Computed values

Q: What does r²SCAN+rVV10 give for Co2 Ga1 Y3 [No. 123] (-1.5% isotropic strain within the (001) plane)?
A: The DOS near E$_F$ (about ±0.2 eV) is 0.488 states/eV per atom, the DOS spin polarization near E$_F$ is -3.86 % and the largest single-site spin moment (m$_{max}$) is 1.481 μB.

Task: estimate the DFT-PBEsol result for Sn4Pb [I4/m].
Answer: C11 59.97 GPa, C12 42.48 GPa, C13 56.56 GPa, C33 49.21 GPa and C44 16.35 GPa

Task: estimate the DFT-HSE06 result for Cd1 Cu2 Mg2 [No. 139].
Answer: enthalpy of formation 0.2 eV atom⁻¹

Task: estimate the DFT-HSE06 result for Cu1 P1 Ru1 [No. 216] (same cell size and shape as RuPdP).
Answer: computed energy band gap 0.0 eV

Q: What does WC give for Ge1 N4 Sc2 Zn1 [No. 82] (remark: doubtful: it includes the strain energy of another functional's geometry)?
A: The enthalpy of formation is -1.0 eV atom⁻¹.

Task: estimate the DFT-r2SCAN result for Bi1 O2 [No. 15] (uniaxial strain ε = -2.4% along [100]).
Answer: E(ε) − E(0) 4.258 meV per atom and uniaxial stress σ (positive in tension) -3.973 GPa

Task: estimate the MACE-MPA-0 (machine-learned potential) result for Al1 Cu2 In1 Nb8 [No. 89].
Answer: average volume per atom 18 Å^3/atom

Task: estimate the DFT-r2SCAN result for RbHS [P21/m].
Answer: wavenumber of the lowest-lying optical phonon at the Brillouin zone centre (negative if imaginary) 35.71 cm-1, one-third of the trace of the high-frequency dielectric tensor 2.647 and orientationally averaged refractive index in the long-wavelength limit 1.627

Task: estimate the DFT-r2SCAN result for C1 Hf2 N3 Zr2 [No. 25].
Answer: enthalpy of formation -1.8 eV atom⁻¹

Q: What does DFT-HSE06 give for Ga5 Ir1 La1 [No. 123] (remark: without LO-TO splitting)?
A: The highest-frequency Γ mode without LO–TO splitting is 228 cm-1.

Q: What does PET-OMat-S (machine-learned potential) give for Ag1 Au4 In1 [No. 12]?
A: The bulk modulus K is 108 GPa.

Task: estimate the PET-OMat-S (machine-learned potential) result for Au1 F6 Na1 [No. 166] (at p = 1.5 GPa).
Answer: average volume per atom 14 Å^3/atom

Task: estimate the LDA (VWN) result for ordered Zr$_{0.5}$Ti$_{0.5}$Te$_2$ [No. 12] (at p = 3 GPa).
Answer: DOS near E$_F$ (about ±0.2 eV) 0.403 states/eV per atom

Task: estimate the rVV10 result for Sc3Ru2Au [P4/mmm].
Answer: DOS near E$_F$ (about ±0.4 eV) 0.444 states/eV per atom

Task: estimate the SCAN+rVV10 result for Ag1 Co2 Sc1 [No. 123] (remark: doubtful: it relaxed to a cell whose proportions differ from the given one's by over 8%).
Answer: DOS near E$_F$ (about ±0.2 eV) 0.539 states/eV per atom, average Fermi velocity 4.135 10⁵ m/s, DOS spin polarization near E$_F$ -32.12 % and largest single-site spin moment (m$_{max}$) 1.544 μB

Task: estimate the r²SCAN+rVV10+SOC result for HgAs2 [Fmmm].
Answer: average volume per atom 24 Å^3/atom

Task: estimate the DFT-r2SCAN result for Cd2 Rb2 S4 Sr1 [No. 12] (-1% isotropic strain within the (001) plane).
Answer: E(ε) − E(0) 1.230 meV per atom and ⟨σ$_∥$⟩ (tension positive) -0.690 GPa

Task: estimate the DFT-PBEsol result for Ba1 Ca2 O2 Se2 Sr1 [No. 156] (same cell size and shape as BaSrCa$_2$O$_2$S$_2$) (remark: without LO-TO splitting).
Answer: highest-frequency Γ mode without LO–TO splitting 573 cm-1

Task: estimate the DFT-r2SCAN result for Al6 Ga3 Hf2 Zr1 [No. 69].
Answer: DOS near E$_F$ (about ±0.4 eV) 0.288 states/eV per atom, highest Γ-point phonon frequency of the simulation cell 341.1 cm-1 and mixing energy relative to HfGaAl$_2$ and ZrGaAl$_2$ in the I4/mmm structure 0.184 meV per atom

Task: estimate the rVV10 result for F2 Ni1 O2 [No. 2] (same cell size and shape as PdO$_2$F$_2$).
Answer: wavenumber of the lowest-lying optical phonon at the Brillouin zone centre (negative if imaginary) 125.4 cm-1

Q: What does DFT-PBEsol give for Ag1 Ba4 C2 Na1 O10 [No. 121] (at p = 12 GPa)?
A: The average volume per atom is 13 Å^3/atom.

Q: What does DFT-r2SCAN give for Mg2 S2 Se1 Te2 Zn3 [No. 8]?
A: The computed energy band gap is 1.8 eV.

Task: estimate the DFT-r2SCAN result for Rb3AgI2 [Immm].
Answer: wavenumber of the lowest-lying optical phonon at the Brillouin zone centre (negative if imaginary) 32.46 cm-1

Q: What does DFT-r2SCAN give for Al1 B1 Li2 S4 [No. 82]?
A: The computed direct gap E$_g$,dir is 3.499 eV.